When the (11$\bar{2}$0) VWAl surface in No. 156 (6.5 Å film) is calculated with r²SCAN, the work function is 4.66 eV.

We ran HSE on a film with its surfaces parallel to the (110) planes of CaYS$_2$ (about 11 Å thick ({100} on the underlying cubic axes)) (remark: doubtful) and found that its work function is 1.87 eV.

We ran GGA-PBEsol on the (110) LaZn$_4$ surface in No. 63 (21.3 Å film) and found that its work function is 3.64 eV.

When a film with its surfaces parallel to the (001) planes of RhPt$_2$Bi$_4$ (about 12 Å thick (on the ordered crystal's own axes)) is calculated with HISS+SOC, the work function is 4.31 eV.